crystal  space group  method  result
Y2Sc2AlN5  R-3m  HSE06 hybrid DFT  lowest zone-center optical phonon frequency (negative if imaginary) 93.45 cm-1
orthorhombic ordered TiPtGe0.75Si0.25  #25  HSE06 hybrid DFT  computed band-gap energy 1.7 eV